Computed values

crystal, symmetry, theory, result
hexagonal Sc6AgTe2 (scandium silver telluride), P-62m, DFT-r2SCAN, mean atoms-in-molecules (AIM) basin volume for Sc 15.2 Å^3; mean atoms-in-molecules (AIM) basin volume for Ag 37.2 Å^3; mean atoms-in-molecules (AIM) basin volume for Te 37.7 Å^3
tetragonal CsBaNpO4 (cesium barium neptunium oxide), I4mm, r2SCAN+U, mean atoms-in-molecules (AIM) basin volume for Cs 32.6 Å^3; mean atoms-in-molecules (AIM) basin volume for Ba 27.2 Å^3; mean atoms-in-molecules (AIM) basin volume for Np 15.0 Å^3; mean atoms-in-molecules (AIM) basin volume for O 15.7 Å^3
monoclinic CaMg2SnCl8 (calcium magnesium tin chloride), P2/m, r2SCAN+rVV10, mean atoms-in-molecules (AIM) basin volume for Ca 13.0 Å^3; mean atoms-in-molecules (AIM) basin volume for Mg 5.7 Å^3; mean atoms-in-molecules (AIM) basin volume for Sn 21.5 Å^3; mean atoms-in-molecules (AIM) basin volume for Cl 31.5 Å^3
orthorhombic Cu-Au-Al compound CuAu2Al2, Pmmn, DFT-r2SCAN, mean atoms-in-molecules (AIM) basin volume for Cu 13.2 Å^3; mean atoms-in-molecules (AIM) basin volume for Au 27.5 Å^3; mean atoms-in-molecules (AIM) basin volume for Al 7.7 Å^3